Sr2NI (strontium nitride iodide) [No. 194]
functional: HSE
theoretical band gap: 2.82 eV

Ni5AuGa4 [No. 123]
functional: r²SCAN
mean Bader charge (Ni): -0.22 e
mean Bader charge (Au): -0.35 e
mean Bader charge (Ga): 0.36 e